DFT results

Calculations on a C atom (in a molecule with no bond to the surface; bonded to 3 H and Hf) of intact adsorbed Hf(MeCp)2Me(OMe) on (0001)-oriented α-Al2O3 with its surface hydroxylated to 15.3 bridging OH per nm² (coverage 0.73 per nm²) with r²SCAN ΔSCF on r²SCAN+rVV10 geometries (remark: its lab check passed, but had no case like this) yield a C 1s binding energy (referenced to the vacuum level of the adsorbate-free surface, calibrated to one measured line) of 287.63 eV.